Compound, Symmetry, System, Theory, Remark, Result
TaW2VP4, "C2, no. 5", -, HSE06 hybrid DFT, -, density of states within about 0.2 eV of the Fermi level 0.378 states/eV per atom
V2GaC, R3m, -, MACE-MPA-0 (machine-learned potential), -, lowest optical phonon at the zone centre (negative if imaginary) 113.6 cm⁻¹
LiSe8, "P-1, no. 2", -, HSE06+D3(BJ), -, lowest optical phonon at the zone centre (negative if imaginary) 30.72 cm⁻¹
In4PSb3, R3m, -, OFR2, -, density of states within about 0.2 eV of the Fermi level 0.046 states/eV per atom
BaSb2O6, "Pbam, no. 55", -, HISS, -, calculated smallest direct gap 4.620 eV; hole mass (harmonic mean over directions) 1.382 m_e; shear modulus (Hill average) 89.18 GPa; Young's modulus (Hill average) 224.3 GPa; Poisson's ratio (Hill average) 0.258; longitudinal speed of sound in a polycrystal 6.438 km/s
Al7P2Sb5, R3m, -, DFT (PBEsol), -, formation energy -0.19 eV/atom
Ag2SiS3, "Cc, no. 9", under uniaxial strain of -1% in the [010] direction, DFT (PBEsol), -, volume 20.4 Å³/atom
WZnAl2, "I-4m2, no. 119", -, mBEEF, -, volume 14.3 Å³/atom
CoNi7, Cmmm, -, MACE-MPA-0 (machine-learned potential), -, bulk modulus 218 GPa
Na2AgP, "Cmcm, no. 63", -, DFT (PBEsol), -, lowest optical phonon at the zone centre (negative if imaginary) 69.08 cm⁻¹
ZnHgPb2O6, "R3, no. 146", -, AM05, -, formation energy -0.79 eV/atom
Sc2Co, "I4/mcm, no. 140", -, PET-OMat-S (machine-learned potential), -, lowest optical phonon at the zone centre (negative if imaginary) 88.63 cm⁻¹
Ag2ZnPbS2Te2, Fmm2, -, PET-OMAD-S (machine-learned potential), without LO-TO splitting, highest zone-center phonon 326 cm-1
AsTeS2, "P1, no. 1", -, HSE06+D3(BJ), -, calculated smallest direct gap 1.100 eV
PrIrPt, "Imma, no. 74", -, r²SCAN+SOC, -, "density of states within about 0.2 eV of the Fermi level 0.789 states/eV per atom; largest spin moment on one atom 1.971 μB; largest orbital moment on one atom, in size 0.419 μB"
Ag4S3, "I4_1/amd, no. 141", -, r2SCAN meta-GGA, doubtful: two programs disagree under PBEsol, formation energy -0.02 eV/atom
NiGa2Se4, "I-4, no. 82", -, r2SCAN meta-GGA, -, magnetic moment 0.29 μB/atom
ordered In0.2Al0.8Sb, "Imm2, no. 44", (001) plane strained biaxially by -1.5%, DFT (PBEsol), -, "energy relative to the unstrained cell 3.322 meV/atom; mean in-plane stress, positive in tension -1.196 GPa"
Ta2Nb3CN4, "P-6m2, no. 187", -, HSE06 hybrid DFT, -, density of states within about 0.2 eV of the Fermi level 0.203 states/eV per atom
Sn2PtSe6, P-31m, -0.75% biaxial strain in the (0001) plane, r²SCAN+rVV10, -, lowest optical phonon at the zone centre (negative if imaginary) 55.15 cm⁻¹
Li4AgCl5, R3m, +2% uniaxial strain along [1-100], r2SCAN meta-GGA, -, mean transverse strain -0.692 %
Hf2Nb2Cu, I4/mmm, -, HISS, -, volume 18.5 Å³/atom
Sn4PbGeS2Te4, Cm, -, SOGGA, -, energy of mixing from Sn2GeSTe2 and Sn2PbSTe2 in the P3m1 structure 1.956 meV/atom
FeO, "P4_2/mmc, no. 131", -, DFT (PBEsol), not the ground state, magnetic moment 1.02 μB/atom